Computed values

Compound; Space group; Case; Method; Remark; Highest optical phonon frequency at Γ [cm-1]
rhombohedral InGa4As2P3; R3m, rhombohedral; with the lattice vectors of InAl4As2P3; PBEsol; without LO-TO splitting; 367